[vdW-DF-cx] W2Mo2SSe7 (P3m1), -1.5% biaxial strain in the (0001) plane, other dimensions held: computed band gap = 0.69 eV
[r²SCAN] STe2Y2 (#187): mean electron effective mass = 0.81 m_e
[PET-MAD-S 1.6 (machine-learned potential)] AsK6NbSe8 (#146): shear modulus (Hill average) = 5.99 GPa, Young's modulus (Hill average) = 16.05 GPa, elastic constant C11 = 23.01 GPa, elastic constant C12 = 15.48 GPa, elastic constant C13 = 11.31 GPa, elastic constant C33 = 28.04 GPa
[PBE] TaNbO4 (Cmmm): density of states within about 0.2 eV of the Fermi level = 0.483 states/eV per atom
[PBEsol] Sn2STe (Pm): volume = 29.2 Å³/atom
[PBE] TiAl3-type Pd3V (remark: not the ground state): net magnetic moment = 0.15 μB/atom
[r²SCAN] HfO8Ti3 (#71): volume = 10.9 Å³/atom
[PBEsol] AlAs3GaIn2Sb (#25), -2% uniaxial strain along [010]: energy relative to the unstrained cell = 2.951 meV/atom, uniaxial stress, positive in tension = -1.692 GPa